At the HSE06 on r2SCAN geometries level, a Zn atom (bonded to 5 O; 3.06 Å from the defect) at an O vacancy with one H 2.9 Å away (charge -1; as H on metal; the missing O was bonded to 1 In, 1 Ga and 2 Zn; the metals nearest to the vacant site are Ga at 1.7 Å, In at 1.9 Å, Zn at 2.2 Å, Zn at 2.3 Å and In at 3.6 Å) in amorphous In-Ga-Zn oxide (In:Ga:Zn = 3:2:1) (remark: such values missed their lab check; a learned potential made the glass; it may ionize in a larger cell; metals trap two of the electrons, and in HSE06 such forms are almost never as stable as charge +1) shows a ⁶⁷Zn NMR quadrupolar coupling parameter C_Q of -11.7 MHz.
According to HSE06 on r2SCAN geometries, a Zn atom (bonded to 4 O at 1.93 to 2.07 Å) in amorphous In-Zn-O with In:Zn = 1:2 (defect-free, melt-quenched sample 5) (remark: such values missed their lab check; a learned potential made the glass) has a ⁶⁷Zn NMR quadrupolar coupling parameter C_Q of -16.8 MHz.
At the DFT (r2SCAN) level, a Zn atom (bonded to 4 O; 3.78 Å from the defect) at interstitial H (charge -1; as H on metal; nearest metals Ga at 1.6 Å, Ga at 1.8 Å, Ga at 2.8 Å, In at 3.0 Å and Ga at 3.2 Å) in amorphous InGaZnO_x (In/Ga/Zn molar ratio 1/2/1) (remark: such values missed their lab check; a learned potential made the glass; usually not the lowest form at this charge) shows a ⁶⁷Zn NMR quadrupolar coupling parameter C_Q of 24.9 MHz and an asymmetry parameter η of the electric field gradient tensor of 0.21.
At the DFT (r2SCAN) level, a Zn atom (bonded to 4 O at 1.88 to 2.04 Å) in amorphous InGaZnO_x (In/Ga/Zn molar ratio 1/3/6) (defect-free, melt-quenched sample 5) (remark: such values missed their lab check; a learned potential made the glass) shows a ⁶⁷Zn NMR quadrupolar coupling parameter C_Q of -20.7 MHz and an asymmetry parameter η of the electric field gradient tensor of 0.70.
At the DFT (r2SCAN) level, a Zn atom (neighbours O at 1.90, 1.93 and 1.97 Å; H at 1.82 Å; nearest metal Zn at 2.80 Å; 1.82 Å from the defect) at an O vacancy holding two H (charge 0; as two H on metals; the missing O was bonded to 1 In and 3 Zn; nearest metals Zn at 1.8 Å, In at 1.9 Å, Zn at 2.0 Å, Zn at 3.2 Å and Zn at 3.2 Å) in low-density amorphous structure of InGaZnO₄ at 4.75 grams per cubic centimetre (remark: such values missed their lab check; a learned potential made the glass; includes a lasting rearrangement of the glass) shows a ⁶⁷Zn NMR quadrupolar coupling parameter C_Q of 24.5 MHz and an asymmetry parameter η of the electric field gradient tensor of 0.60.
According to HSE06 on r2SCAN geometries, a Zn atom (bonded to 4 O; 3.59 Å from the defect) (the higher in coupling of 2 such) at an O vacancy (charge +2; the missing O was bonded to 1 In and 3 Zn; nearest metals Zn at 2.4 Å, Zn at 2.5 Å, Zn at 2.7 Å, Zn at 3.1 Å and In at 3.1 Å) in amorphous In-Zn oxide (In:Zn = 1:5) (remark: such values missed their lab check; a learned potential made the glass; includes a lasting rearrangement of the glass) has a ⁶⁷Zn NMR quadrupolar coupling parameter C_Q of 24.8 MHz.
According to LAK on r2SCAN geometries, a Zn atom (bonded to 4 O and 1 H; to 3 O without the defect; 1.78 Å from the defect) at an O vacancy with one H 2.1 Å away (charge -1; as H on metal; the missing O was bonded to 2 Ga and 1 Zn; the metals nearest to the vacant site are Ga at 1.4 Å, Ga at 1.4 Å, Zn at 2.1 Å, In at 3.1 Å and Zn at 3.1 Å) in amorphous InGaZnO_x (In/Ga/Zn molar ratio 1/1/2) (remark: such values missed their lab check; a learned potential made the glass; metals trap two of the electrons, and in HSE06 such forms are almost never as stable as charge +1; the sign means little, as η is near 1) has a ⁶⁷Zn NMR quadrupolar coupling parameter C_Q of -23.2 MHz.
At the DFT (r2SCAN) level, a Zn atom (bonded to 4 O; 3.88 Å from the defect) at interstitial H (charge -1; as a hydroxyl; nearest metals Zn at 2.5 Å, Zn at 2.5 Å, In at 2.7 Å, Ga at 2.7 Å and Zn at 3.2 Å) in amorphous InGaZnO_x (In/Ga/Zn molar ratio 2/1/3) (remark: such values missed their lab check; a learned potential made the glass; it may ionize in a larger cell; metals trap two of the electrons, and in HSE06 such forms are almost never as stable as charge +1) shows a ⁶⁷Zn NMR quadrupolar coupling parameter C_Q of 26.9 MHz and an asymmetry parameter η of the electric field gradient tensor of 0.51.
According to DFT (r2SCAN), a Zn atom (bonded to 4 O; 2.75 Å from the defect) at interstitial H (charge -1; as H on metal; nearest metals In at 1.8 Å, Zn at 2.7 Å, In at 2.9 Å, In at 3.3 Å and Ga at 3.3 Å) in amorphous InGaZnO_x (In/Ga/Zn molar ratio 10/1/1) (remark: such values missed their lab check; a learned potential made the glass; the structure isn't a minimum in HSE06; usually not the lowest form at this charge) has a ⁶⁷Zn NMR quadrupolar coupling parameter C_Q of 30.1 MHz and an asymmetry parameter η of the electric field gradient tensor of 0.68.
According to LAK on r2SCAN geometries, a Zn atom (bonded to 4 O; 3.65 Å from the defect) at an O vacancy holding one H (charge -1; as H on metal; the missing O was bonded to 1 In and 2 Zn; nearest metals Zn at 1.7 Å, Zn at 1.9 Å, In at 2.1 Å, Zn at 3.3 Å and Zn at 3.5 Å) in amorphous In-Zn-O with In:Zn = 1:1 (remark: such values missed their lab check; a learned potential made the glass; it may ionize in a larger cell; metals trap two of the electrons, and in HSE06 such forms are almost never as stable as charge +1) has a ⁶⁷Zn NMR quadrupolar coupling parameter C_Q of 27.7 MHz.
According to LAK on r2SCAN geometries, a Zn atom (bonded to 4 O; 3.89 Å from the defect) at an O vacancy (charge +2; the missing O was bonded to 1 Ga and 3 Zn; nearest metals Zn at 1.8 Å, Zn at 2.1 Å, Zn at 2.3 Å, Ga at 2.5 Å and Zn at 3.2 Å) in amorphous Ga-Zn-O with Ga:Zn = 1:5 (remark: such values missed their lab check; a learned potential made the glass) has a ⁶⁷Zn NMR quadrupolar coupling parameter C_Q of -25.4 MHz.
According to DFT (r2SCAN), a Zn atom (bonded to 4 O; 3.80 Å from the defect) at interstitial H (charge +1; as a hydroxyl; nearest metals Zn at 2.3 Å, Zn at 2.4 Å, Zn at 2.5 Å, Zn at 2.8 Å and In at 3.3 Å) in amorphous In-Zn-O with In:Zn = 1:3 (remark: such values missed their lab check; a learned potential made the glass; includes a lasting rearrangement of the glass; the sign means little, as η is near 1) has a ⁶⁷Zn NMR quadrupolar coupling parameter C_Q of 24.2 MHz and an asymmetry parameter η of the electric field gradient tensor of 0.90.
At the LAK on r2SCAN geometries level, a Zn atom (with a share of the trapped electrons; neighbours O at 1.86 and 2.18 Å; nearest metal Ga at 2.42 Å; 2.61 Å from the defect) at interstitial H (charge -1; as a hydroxyl; nearest metals Ga at 2.5 Å, Zn at 2.6 Å, Zn at 2.7 Å, Zn at 2.8 Å and Ga at 2.8 Å) in amorphous Ga-Zn oxide (Ga:Zn = 1:2) (remark: such values missed their lab check; a learned potential made the glass; metals trap two of the electrons, and in HSE06 such forms are almost never as stable as charge +1) shows a ⁶⁷Zn NMR quadrupolar coupling parameter C_Q of -47.2 MHz and an asymmetry parameter η of the electric field gradient tensor of 0.78.
According to HSE06 on r2SCAN geometries, a Zn atom (bonded to 3 O; to 4 O without the defect; 2.70 Å from the defect) at an O vacancy with one H 2.0 Å away (charge -1; as H on metal; the missing O was bonded to 2 Ga and 2 Zn; the metals nearest to the vacant site are Ga at 1.5 Å, Zn at 1.6 Å, Ga at 2.0 Å, Zn at 2.7 Å and Zn at 2.8 Å) in amorphous Ga-Zn-O with Ga:Zn = 2:1 (remark: such values missed their lab check; a learned potential made the glass; metals trap two of the electrons) has a ⁶⁷Zn NMR quadrupolar coupling parameter C_Q of 55.6 MHz.
According to DFT (r2SCAN), a Zn atom (bonded to 4 O at 1.92 to 2.04 Å) (the 3rd highest in coupling of 3 such) in amorphous InGaZnO_x (In/Ga/Zn molar ratio 5/1/3) (defect-free, melt-quenched sample 5) (remark: such values missed their lab check; a learned potential made the glass) has a ⁶⁷Zn NMR quadrupolar coupling parameter C_Q of -20.8 MHz and an asymmetry parameter η of the electric field gradient tensor of 0.34.
At the DFT (r2SCAN) level, a Zn atom (bonded to 4 O; 3.30 Å from the defect) at an O vacancy (charge +2; the missing O was bonded to 2 Ga and 1 Zn; nearest metals Zn at 2.0 Å, Ga at 2.2 Å, Ga at 2.9 Å, Zn at 3.3 Å and Ga at 3.5 Å) in amorphous Ga-Zn oxide (Ga:Zn = 1:1) (remark: such values missed their lab check; a learned potential made the glass) shows a ⁶⁷Zn NMR quadrupolar coupling parameter C_Q of 24.8 MHz and an asymmetry parameter η of the electric field gradient tensor of 0.40.